formula  space group  functional  remark  ΔE_mix vs. P42/mnm AlSb and P42/mnm BSb [meV per atom]
AlB7Sb8  Imm2  HSEsol  doubtful: it includes the strain energy of another functional's geometry  111.7